First-principles data

When tetragonal intermetallic ScMg₃ (space group P4/mmm) is calculated with r2SCAN, the atomic volume is 22.8 Å^3/atom. When Tl2HgCl2F2 (space group I4/mmm) is calculated with r2SCAN+rVV10, the heat of formation is -1.44 eV atom⁻¹.